{"formula": "fluorine-assisted abstraction CH3OH* + F* → CH3O* + HF* on Ru(0001) precovered with 11.8 F per nm²", "case": "surface cell area 1.02 nm²", "xc": "optB88-vdW//rev-vdW-DF2", "remark": "the same calculation in rev-vdW-DF2 missed its lab check on clean surfaces' barriers; an adsorbed state may be short-lived; only an estimate, as no saddle converged", "reverse E_a relative to isolated adsorbed products [eV]": 1.18}
{"formula": "Si2H6(a) → SiH3SiH2(a) + H(a) on the Mo(110) surface with a preadsorbed fluorine density of 7.1 atoms/nm²", "case": "surface cell area 1.12 nm²", "xc": "optB88-vdW//rev-vdW-DF2", "remark": "the same calculation in rev-vdW-DF2 missed its lab check on clean surfaces' barriers; the layer rearranges into a higher form than its reference, and a lower one may exist; an adsorbate has partly split", "reverse E_a relative to isolated adsorbed products [eV]": 0.22}
{"formula": "SiH2Cl2* → SiH2Cl* + Cl* over RuSi(110) in the CsCl structure type, Ru/Si-terminated, carrying 6.2 CO/nm²", "case": "surface cell area 0.97 nm²", "xc": "RPBE//rev-vdW-DF2", "remark": "the surface itself rearranges", "reverse E_a relative to isolated adsorbed products [eV]": 0.97}
{"formula": "reaction Ni(dmap)2* → Ni(dmap)* + dmap* on Ni/Si-terminated NiSi(111) precovered with 10.4 O per nm²", "case": "1.54 nm² cell, dmap: 1-dimethylamino-2-propoxide", "xc": "rev-vdW-DF2", "remark": "this method missed its lab check on clean surfaces' barriers; the surface itself rearranges; the layer rearranges into a lower form than its reference; the layer has a lower arrangement that the search missed; the barrier may be far too high, as the path may not begin at the reactant's lowest pose; counts from the reactant's rearranged layer; the top may be too high, as its layer is in a higher form than the reactant's; may include a further rebuilding of the surface; a lower path may have been missed", "reverse E_a relative to isolated adsorbed products [eV]": 5.09}
{"formula": "the reaction SiH3CH3* → CH3* + SiH3* on Si-terminated tetragonal MoSi2(112) precovered with 16.9 F per nm²", "case": "1.24 nm² cell", "xc": "rev-vdW-DF2", "remark": "this method missed its lab check on clean surfaces' barriers; the surface itself rearranges; the layer rearranges into a higher form than its reference, and a lower one may exist; the layer has a lower arrangement that the search missed; may include a further rebuilding of the surface", "reverse E_a relative to isolated adsorbed products [eV]": 2.41}
{"formula": "the reaction SiHCl3* → SiHCl2* + Cl* on Si-terminated tetragonal WSi2(112) precovered with 4.8 CH3 per nm²", "case": "1.24 nm² cell", "xc": "r2SCAN+rVV10//rev-vdW-DF2", "remark": "the same calculation in rev-vdW-DF2 missed its lab check on clean surfaces' barriers; the surface itself rearranges; the layer rearranges into a higher form than its reference, and a lower one may exist; the barrier may be too high, as the path starts above the reactants' lowest state", "reverse E_a relative to isolated adsorbed products [eV]": 1.54}
{"formula": "breakup of surface-bound HCOOH into adsorbed HCO and OH fragments on the (111) face of iridium already carrying 2.9 CH2CHCH2 per square nanometer", "case": "surface cell area 1.03 nm²", "xc": "RPBE//rev-vdW-DF2", "reverse E_a relative to isolated adsorbed products [eV]": 0.37, "coverage-induced shift of the transition-state energy from its clean-surface value, both relative to the gas phase [eV]": 0.51}
{"formula": "SiH3CH3* → CH3* + SiH3* step on Si-terminated C54 TiSi2(111) at a CH3CH(CH3)O pre-coverage of 4.4 nm⁻²", "case": "surface cell area 1.36 nm²", "xc": "r2SCAN+rVV10//rev-vdW-DF2", "remark": "the same calculation in rev-vdW-DF2 missed its lab check on clean surfaces' barriers; the surface itself rearranges; the layer rearranges into a higher form than its reference, and a lower one may exist; an adsorbed state may be short-lived; the layer has a lower arrangement that the search missed; counts from the reactant's rearranged layer; the top may be too high, as its layer is in a higher form than the reactant's; the search may have missed a lower arrangement of the layer", "reverse E_a relative to isolated adsorbed products [eV]": 1.19}
{"formula": "reaction Al(CH3)* → Al* + CH3* on Al-terminated Al3Ta(110) precovered with 17.2 Al per nm²", "case": "surface cell area 1.4 nm²", "xc": "optB88-vdW//rev-vdW-DF2", "remark": "the same calculation in rev-vdW-DF2 missed its lab check on clean surfaces' barriers; the surface itself rearranges; the saddle has no imaginary mode on a rigid slab", "reverse E_a relative to isolated adsorbed products [eV]": 0.32}
{"formula": "reaction SiH3CH3* → SiH2CH3* + H* on Si-terminated IrSi(011) (axes b < a < c) precovered with 2.5 CH2CHCH2 per nm²", "case": "surface cell area 1.57 nm²", "xc": "RPBE//rev-vdW-DF2", "reverse E_a relative to isolated adsorbed products [eV]": 2.06}
{"formula": "the reaction Si3H8* → SiH3SiH2* + SiH3* on Si-terminated NiSi2(111) precovered with 1.7 PF3 per nm²", "case": "1.15 nm² cell", "xc": "rev-vdW-DF2", "remark": "this method missed its lab check on clean surfaces' barriers; an adsorbed state may be short-lived; only an estimate, as no saddle converged", "reverse E_a relative to isolated adsorbed products [eV]": 1.93}
{"formula": "reaction Rh(hfac)(CO)2* → Rh(CO)2* + hfac* on Rh(111) precovered with 2.5 I per nm²", "case": "1.57 nm² cell, hfac: hexafluoroacetylacetonate", "xc": "rev-vdW-DF2", "remark": "this method missed its lab check on clean surfaces' barriers; a ligand is bound by another atom than usual; the barrier may be too high, as the path starts above the reactants' lowest state", "reverse E_a relative to isolated adsorbed products [eV]": 1.10}
{"formula": "the reaction SiH2Cl2* → SiH2Cl* + Cl* on Si-terminated PtSi(011) (axes b < a < c) precovered with 15.8 Si per nm²", "case": "1.58 nm² cell", "xc": "RPBE//rev-vdW-DF2", "remark": "the surface itself rearranges; the layer rearranges into a lower form than its reference; the search may have missed a lower arrangement of the layer", "reverse E_a relative to isolated adsorbed products [eV]": 1.77}
{"formula": "the reaction Si3H8* → SiH3SiH2SiH2* + H* on Co/Si-terminated CoSi(100) precovered with 3.4 CO per nm²", "case": "1.17 nm² cell", "xc": "r2SCAN+rVV10//rev-vdW-DF2", "remark": "the same calculation in rev-vdW-DF2 missed its lab check on clean surfaces' barriers; an adsorbate has partly split; the slab's lower magnetic state isn't used", "reverse E_a relative to isolated adsorbed products [eV]": 1.02}
{"formula": "the reaction SiH4* + I* → SiH3* + HI* on Si-terminated Mo3Si(110) precovered with 5.9 I per nm²", "case": "1.35 nm² cell", "xc": "rev-vdW-DF2", "remark": "this method missed its lab check on clean surfaces' barriers; an adsorbed state may be short-lived", "reverse E_a relative to isolated adsorbed products [eV]": 0.66}
{"formula": "the reaction SiH3CH3* → SiH2CH3* + H* on Ni-terminated δ-Ni2Si(100) (axes b < a < c) precovered with 2.9 PF3 per nm²", "case": "1.05 nm² cell", "xc": "r2SCAN+rVV10//rev-vdW-DF2", "remark": "the same calculation in rev-vdW-DF2 missed its lab check on clean surfaces' barriers; the layer rearranges into a higher form than its reference, and a lower one may exist", "reverse E_a relative to isolated adsorbed products [eV]": 0.83, "E_TS − E(gas-phase reactant) [eV]": -1.57, "coverage-induced shift of the transition-state energy from its clean-surface value, both relative to the gas phase [eV]": 0.31}